Simulation summary

## monoclinic (P21/c) ZrO2 with Ti on 18.8% of the cation sites, stress-free, one quasi-random Zr26Ti6O64 cell
LDA results
remark: not checked against measurements
ΔE vs. Pca2_1: -53.8 meV per formula unit

## monoclinic P21/c Hf0.5Zr0.5O2 with 6.25% cation-site Sm doping and 1.56% of O sites vacant for charge compensation, zero pressure, one Hf15Zr15Sm2O63 SQS
r2SCAN results
remark: not checked against measurements
ΔE vs. Pca2_1: -39.3 meV per formula unit

## Si:Hf0.5Zr0.5O2 in the non-polar Pbcn phase, 3.12% Si on cation sites, zero pressure, one Zr16Hf15SiO64 SQS
HSE06 on r²SCAN+rVV10 geometries results
remark: not checked against measurements
ΔE vs. Pca2_1: 9.6 meV per formula unit

## non-polar orthorhombic (Pbcn) HfO2 with Ti on 6.25% of the cation sites, stress-free, one quasi-random Hf30Ti2O64 cell
r²SCAN+rVV10 results
remark: not checked against measurements
ΔE vs. Pca2_1: 44.7 meV per formula unit

## tetragonal P42/nmc ZrO2 with La and Nb substituting 12.5% and 12.5% of the cations, respectively, zero pressure, one Zr24La4Nb4O64 SQS
r²SCAN+rVV10 results
remark: this method missed its lab check; the polar phase is strongly distorted
ΔE vs. Pca2_1: -45.2 meV per formula unit

## antipolar orthorhombic (Pbca) ZrO2 with Ba on 6.25% of the cation sites and compensating vacancies on 3.12% of the O sites, stress-free, one quasi-random Zr30Ba2O62 cell
r2SCAN results
remark: not checked against measurements
ΔE vs. Pca2_1: -19.0 meV per formula unit

## ZrO2 + 9.38 at.% Co (cation basis), orthorhombic Pbca, antipolar, with 4.69% of O sites empty to balance the dopant charge, zero pressure, one Zr29Co3O61 SQS
r2SCAN results
remark: not checked against measurements
ΔE vs. Pca2_1: -13.5 meV per formula unit

## (Y,Sc):Hf0.5Zr0.5O2, tetragonal P42/nmc, 3.12% Y plus 3.12% Sc cation-site substitution with compensating vacancies on 1.56% of O sites, zero pressure, one Hf15Zr15YScO63 SQS
HSE06 on r²SCAN+rVV10 geometries results
remark: the same calculation in r2SCAN+rVV10 missed its lab check
ΔE vs. Pca2_1: 27.7 meV per formula unit

## tetragonal P42/nmc HfO2 with Lu and Nb substituting 6.25% and 6.25% of the cations, respectively, zero pressure, one Hf28Lu2Nb2O64 SQS
HSE06 on r²SCAN+rVV10 geometries results
remark: the same calculation in r2SCAN+rVV10 missed its lab check
ΔE vs. Pca2_1: 51.2 meV per formula unit

## tetragonal P42/nmc ZrO2 with In and Ta substituting 3.12% and 3.12% of the cations, respectively, zero pressure, one Zr30InTaO64 SQS
r2SCAN results
remark: the same calculation in r2SCAN+rVV10 missed its lab check
ΔE vs. Pca2_1: 31.9 meV per formula unit

## (La,Ce):Hf0.5Zr0.5O2, tetragonal P42/nmc, 12.5% La plus 6.25% Ce cation-site substitution with compensating vacancies on 3.12% of O sites, zero pressure, one Hf13Zr13La4Ce2O62 SQS
r2SCAN results
remark: the same calculation in r2SCAN+rVV10 missed its lab check; the polar phase is strongly distorted; the tetragonal cell is distorted, and is tetragonal only on average
ΔE vs. Pca2_1: -9.2 meV per formula unit

## (Gd,Ge):ZrO2, tetragonal P42/nmc, 6.25% Gd plus 3.12% Ge cation-site substitution with compensating vacancies on 1.56% of O sites, zero pressure, one Zr29Gd2GeO63 SQS
PBEsol results
remark: the same calculation in r2SCAN+rVV10 missed its lab check
ΔE vs. Pca2_1: -29.0 meV per formula unit